formula & symmetry & case & theory & magnetic moment [μB per atom] \\
\hline
Ni & - & (110)-oriented surface, 9.8 Å thick film & PBE & 0.65 \\
Ti3Co3Si2Ge & P-6 & - & r2SCAN & 0.13 \\
NiCoAl & #216 & (110)-oriented surface, 9.7 Å thick film & revPBE & 0.45 \\
CoCu$_5$ & #10 & - & PBEsol & 0.22 \\